Computed values

According to DFT-r2SCAN, CaLaPdAu [Amm2] has a lanthanum electric field gradient (V_zz) of -1.12 ×10²¹ V/m².
According to r²SCAN+SOC, Cr2PdAg2S6 [C2/m] has a Cr orbital magnetic moment (spin quantization axis along [1 0 −0.19]) of -0.018 Bohr magnetons.
According to r²SCAN+rVV10, Al4ZnS7 [Pmn21] has an RMS atomic displacement (Zn, a axis, 298 K) of 0.110 angstrom, an rms displacement of Zn along the b axis at 298 K of 0.175 angstrom, a Zn c-axis RMS displacement at 298 K of 0.106 angstrom, an RMS atomic displacement (Al, a axis, 298 K) of 0.102 angstrom, an rms displacement of Al along the b axis at 298 K of 0.104 angstrom and an Al c-axis RMS displacement at 298 K of 0.097 angstrom.
At the DFT-r2SCAN level, NiRh2Ir2 [Immm] shows an iridium electric field gradient (V_zz) of -6.73 ×10²¹ V/m², a η of the EFG at Ir of 0.51, an Ir quadrupolar coupling magnitude of 133 MHz and a highest nuclear quadrupole resonance frequency of iridium of 69.2 MHz.
At the r²SCAN+SOC level, Zr3Co2Rh [Cmmm] shows an orbital contribution to the Rh magnetic moment with spins oriented along the c axis of 0.016 Bohr magnetons and a Rh orbital moment for magnetization along the b axis of 0.012 Bohr magnetons.
According to r²SCAN+U, NaMoO2 [P2/c] has a mean atomic volume of 11.7 A^3/atom.
At the r²SCAN+SOC level, GaMn5V6 [Immm] shows a MAE per unit volume of 0.064 MJ/m³ and a magnetocrystalline energy of 0.0060 meV per magnetic atom.
At the r²SCAN+SOC level, Ga8Mn4Ca [I4/mmm] shows a Mn orbital magnetic moment (spin quantization axis along [0 −0.03 1]) of 0.012 Bohr magnetons and an orbital moment per Mn atom (M ∥ a) of 0.014 Bohr magnetons.
According to DFT-r2SCAN, the Vac_In× defect in CuInO5P [Pnma] (In-rich) (remark: ends as Cu on In's site, 3.4 Å from a vacancy of Cu) has an E_f of 7.34 eV.
According to r²SCAN+SOC, CrIrPd2 [P4/mmm] has a MAE per unit volume of -5.78 MJ/m³ and a magnetocrystalline energy of -2.1 meV per magnetic atom.
According to r²SCAN+SOC, Ir9CrNb2 [P4/mmm] has a MAE per unit volume of 1.81 MJ/m³ and a magnetocrystalline energy of 2.0 meV per magnetic atom.
According to r²SCAN with HSE06 band edges, the Va_V defect in VLaO4 [P21/c] has a number of unpaired electrons per defect of charge +3 of 2.
At the DFT-r2SCAN level, RhMnNb6 [Pm-3] shows a critical temperature for antiferromagnetic order of 178 K, a magnetic transition temperature from mean-field theory (MFT) of 348 K and a Curie–Weiss temperature of -284 K.
According to DFT-r2SCAN, the 197Au Mössbauer spectrum of AuPdGdSi2 [I-4m2] has a quadrupolar splitting for Au of -0.43 mm/s, a gold electric field gradient (V_zz) of -4.02 ×10²¹ V/m² and a η of the EFG at Au of 0.02.
According to HSE06+SOC, WMo2Se6 [P3m1] has an intrinsic Seebeck coefficient at 600 K of 87 μV/K.
According to DFT-r2SCAN, Cu2YCeO2Se2 [P4mm] has a calculated min. direct gap of 0.37 eV.
At the DFT-r2SCAN level, In5AuSc6 [Cmmm] shows a gold electric field gradient (V_zz) of -12.5 ×10²¹ V/m², a η of the EFG at Au of 0.04, an Au quadrupolar coupling magnitude of 165 MHz and a highest nuclear quadrupole resonance frequency of gold of 82.6 MHz.
According to DFT-r2SCAN, Au4PdCa [F-43m] has a gold electric field gradient (V_zz) of -25.1 ×10²¹ V/m², a η of the EFG at Au of 0.00, an Au quadrupolar coupling magnitude of 332 MHz and a highest nuclear quadrupole resonance frequency of gold of 166 MHz.
At the r²SCAN+rVV10 level, TaSn2S2 [P63/mmc] shows a visible light transmittance of a 10 nm film of 27 %.
At the DFT-r2SCAN level, ZrAuB [Cmcm] shows a gold electric field gradient (V_zz) of -9.00 ×10²¹ V/m² and a η of the EFG at Au of 0.29.
At the DFT-r2SCAN level, Ca2Co2RhIr2B4 [Fmmm] shows a η of the EFG at Rh of 0.30, an iridium electric field gradient (V_zz) of 38.6 ×10²¹ V/m² and a η of the EFG at Ir of 0.38.
At the DFT-r2SCAN level, GaCuCoHf [F-43m] shows a critical temperature for antiferromagnetic order of 165 K, a magnetic transition temperature from mean-field theory (MFT) of 209 K, a highest magnon speed of 83 km/s and a slowest magnon speed of 57 km/s.
According to DFT-r2SCAN, the 193Ir Mössbauer spectrum of IrRuSrSi2 [I-4m2] has a quadrupolar splitting for Ir of 2.71 mm/s, an iridium electric field gradient (V_zz) of 17.6 ×10²¹ V/m² and a η of the EFG at Ir of 0.00.
At the DFT-r2SCAN level, AuRh4Nb5 [P4/mmm] shows a gold electric field gradient (V_zz) of -20.1 ×10²¹ V/m², a η of the EFG at Au of 0.00, an Au quadrupolar coupling magnitude of 266 MHz and a highest nuclear quadrupole resonance frequency of gold of 133 MHz.
According to DFT-r2SCAN, the 197Au Mössbauer spectrum of Cu4AuZn5 [P4/mmm] has a quadrupolar splitting for Au of 0.08 mm/s.
According to DFT-r2SCAN, Y2SiO5 [P21/c] has an electron polaron mass of 4.5 mₑ.
At the r²SCAN+rVV10 with HSE06 band edges level, the Cr (100)–1L-BiOI interface (remark: this method failed a lab check: a barrier's change between two contacts, against spectra) shows a Schottky barrier height for electrons of -0.789 eV.
According to DFT-r2SCAN, LaCu2PuO2Se2 [P4mm] has a magnetic moment at the Pu site of 4.30 Bohr magnetons.
At the DFT-r2SCAN level, the 189Os Mössbauer spectrum of Na2Hg2OsO6 [C2/m] shows an e²qQ for Os of -18.51 mm/s, an osmium electric field gradient (V_zz) of -26.0 ×10²¹ V/m² and a η of the EFG at Os of 0.20.
According to DFT-r2SCAN, interstitial Ca in amorphous SiO2 (mean over sites, Fermi level at the valence band's top, against fcc Ca) (remark: the same calculation in HSE06 failed its lab check; a learned potential made the glass) has a formation energy of the 0 charge state of -0.12 eV.
According to DFT-r2SCAN, the 189Os Mössbauer spectrum of RaCaOsO6 [P312] has an e²qQ for Os of -1.78 mm/s, an osmium electric field gradient (V_zz) of -2.50 ×10²¹ V/m² and a η of the EFG at Os of 0.00.
At the DFT-r2SCAN level, IrBaF6 [R-3] shows an absolute local spin moment on Ir including SOC of 0.07 Bohr magnetons and a net spin magnetic moment including spin–orbit interaction of 0.15 μB per formula unit.